Computed values

When monoclinic BeZn2CdSeTe3 (Cm) is calculated with DFT-HSE06, the elastic-constant Debye temperature TD is 230.2 K.

When tetragonal CaPt2Au4 (I4/mmm) is calculated with DFT-PBEsol, the elastic-constant Debye temperature TD is 210.3 K.

We ran DFT-PBEsol on orthorhombic MgTiPd2 (Cmmm) and found that its elastic-constant Debye temperature TD is 326.7 K.

When hexagonal Sr2CoCuP2 (P-6m2) is calculated with DFT-PBEsol, the elastic-constant Debye temperature TD is 358.4 K.

When tetragonal Mg2Cd3Se2Te3 (I-4m2) is calculated with DFT-PBEsol, the elastic-constant Debye temperature TD is 174.6 K.

We ran DFT-r2SCAN on monoclinic CuAgSi4P6 (Cm) and found that its elastic-constant Debye temperature TD is 488.3 K.

We ran DFT-PBEsol on trigonal TiMn2O6 (P-31m) (remark: not the ground state) and found that its elastic-constant Debye temperature TD is 808.1 K.

We ran DFT-PBEsol on Sc8C2O (C2/m) and found that its elastic-constant Debye temperature TD is 483.2 K.

When monoclinic Li2BaSiSSe3 (Cm) is calculated with DFT-PBEsol, the elastic-constant Debye temperature TD is 260.2 K.

When TlHfS2Cl (P21/m) is calculated with DFT-PBEsol, the elastic-constant Debye temperature TD is 158.1 K.

When tetragonal MoRh2Cu (I4/mmm) is calculated with DFT-PBEsol (remark: doubtful: it relaxed to a cell whose proportions differ from the given one's by over 8%), the elastic-constant Debye temperature TD is 441.3 K.

We ran SevenNet-0 (machine-learned potential) on SrGaNbO5 (C2/c) and found that its elastic-constant Debye temperature TD is 433.4 K.